Calculated properties

- Pm-3n Nb3Au(111) on I41/amd TbVO4(100): r²SCAN+rVV10 shortest film–substrate distance 2.02 angstrom, interface dipole potential step ΔV -0.714 eV